Calculated properties

## Lu5Pb3Ge (C2/m), (001)-oriented surface
r2SCAN results
work function: 3.54 eV

## TiW3 (R-3m), (11-20) surface
r2SCAN results
work function: 4.82 eV

## ScGa2 (Cmcm), (001)-oriented surface
r2SCAN+rVV10 results
work function: 4.23 eV

## LuC (Fm-3m), (331)-oriented surface
r2SCAN results
work function: 2.55 eV

## Ta9Ir8AuGa2Ge7 (Imm2), (110)-oriented surface
r2SCAN results
work function: 4.23 eV

## WOs (Pmma), (001)-oriented surface
r2SCAN results
work function: 4.89 eV

## ordered Hf0.5Zr0.5Be2 (P6/mmm), (11-24)-oriented surface
PBEsol results
work function: 3.89 eV

## MnFeS2 (P-3m1), (11-21)-oriented surface
r2SCAN results
work function: 4.91 eV